When HgZnSiS$_{4}$ (space group I-4, tetragonal) is calculated with PBE+D3(BJ)+U, the theoretical E$_{g}$ is 1.80 eV.

We ran DFT (PBEsol) on titanium monosulfide (space group Cmcm, orthorhombic) and found that its theoretical E$_{g}$ is 0.00 eV.

When lead titanate (space group Amm2, orthorhombic) is calculated with DFT-LDA, the theoretical E$_{g}$ is 1.85 eV.

When VNbCN (space group Pm, monoclinic) is calculated with DFT (PBEsol), the theoretical E$_{g}$ is 0.00 eV.